Simulation summary

SrMg₂Ag₂Sn₂ intermetallic (R3̄m, No. 166), (101̄0) surface plane, 6.8 Å film; r²SCAN+D3(BJ) (remark: doubtful: it includes the strain energy of another functional's geometry); surface formation energy: 1.12 J/m²
NiRhF₆ (nickel rhodium fluoride) (R3̄, No. 148), (101̄0) surface plane, 4.3 Å film; LDA; surface formation energy: 1.08 J/m²
PdTeI (001) (P4₂/mmc, No. 131), 5.6 Å film; WC (remark: doubtful: it includes the strain energy of another functional's geometry); surface formation energy: 0.25 J/m²
Ba₂AuSi (barium gold silicide) (R3m, No. 160), (112̄0) surface plane, 4.4 Å film; PBEsol; surface formation energy: 0.57 J/m²
SrCd₂ intermetallic (Imma, No. 74), (110) surface plane, 8.5 Å film; WC; surface formation energy: 0.95 J/m²
MgZn4S3Te2 (R3m), (11-20) surface, 4.0 Å film; LDA (remark: doubtful: it includes the strain energy of another functional's geometry); surface formation energy: 0.37 J/m²
NaFeO₆I (112̄0) (P312, No. 149), 10.0 Å film; PBEsol+U (remark: doubtful: it includes the strain energy of another functional's geometry); surface formation energy: 0.75 J/m²
TiRhAs (titanium rhodium arsenide) (F4̄3m, No. 216), (110) surface plane, 6.2 Å film; PBEsol; surface formation energy: 1.95 J/m²
La₂Sc₂Sb₂P (100) (I4/mmm, No. 139), 12.0 Å film; HSE06 (remark: doubtful: it includes the strain energy of another functional's geometry); surface formation energy: 0.77 J/m²
In₂AlN₃ (indium aluminum nitride) (P3̄m1, No. 164), (112̄0) surface plane, 6.3 Å film; LDA (remark: doubtful: it includes the strain energy of another functional's geometry); surface formation energy: 1.73 J/m²
Y₃PS₂ (112̄0) (P3̄m1, No. 164), 5.8 Å film; SevenNet-l3i5 (machine-learned potential); surface formation energy: 1.07 J/m²
Ag₂CuAl₂ intermetallic (R3̄m, No. 166), (101̄1) surface plane, 9.9 Å film; MACE-MPA-0 (machine-learned potential) (remark: doubtful: the cells may differ in a second way, such as a distortion that only some of them made, so their differences needn't come from the stated change); surface formation energy: 0.85 J/m²
Nb₂RhCo intermetallic (P4/mmm, No. 123), (110) surface plane, 5.9 Å film; r²SCAN+rVV10; surface formation energy: 2.80 J/m²
InBiSe₂ (indium bismuth selenide) (R3̄m, No. 166), (101̄0) surface plane, 3.7 Å film; HISS+SOC (remark: doubtful: it includes the strain energy of another functional's geometry); surface formation energy: 0.37 J/m²
ScAlGe (scandium aluminum germanide) (Cmcm, No. 63), (100) surface plane, 9.8 Å film; r2SCAN; surface formation energy: 1.32 J/m²
Pd₃Se (palladium selenide) (Cmcm, No. 63), (110) surface plane, 13.6 Å film; r²SCAN-L (remark: doubtful: it includes the strain energy of another functional's geometry); surface formation energy: 1.01 J/m²
SrCuGaSi₂ (strontium copper gallium silicide) (I4̄m2, No. 119), (100) surface plane, 4.3 Å film; PBEsol; surface formation energy: 0.95 J/m²
YSeO3F (P21/m), (010) surface, 7.0 Å film; r2SCAN; surface formation energy: 0.46 J/m²
Y₅Sn₃ intermetallic (I4/mcm, No. 140), (101) surface plane, 8.1 Å film; PET-MAD-S 1.6 (machine-learned potential); surface formation energy: 1.01 J/m²
La₄Ag₂O (lanthanum silver oxide) (I4/mmm, No. 139), (100) surface plane, 12.4 Å film; r²SCAN+D4; surface formation energy: 0.97 J/m²
Ta2VO6 (P42/mnm), (100) surface, 7.1 Å film; PET-OMat-S (machine-learned potential) (remark: not the ground state); surface formation energy: 1.08 J/m²
CoNi₄ intermetallic (R3̄m, No. 166), (101̄1) surface plane, 8.5 Å film; PBEsol; surface formation energy: 2.76 J/m²
Mg₂Rh₂Si (magnesium rhodium silicide) (P4/mbm, No. 127), (100) surface plane, 12.1 Å film; PBEsol; surface formation energy: 2.01 J/m²
Pd₆Cu₂Ge (palladium copper germanide) (P6̄2m, No. 189), (101̄0) surface plane, 18.8 Å film; HSE06 (remark: doubtful: it includes the strain energy of another functional's geometry); surface formation energy: 1.27 J/m²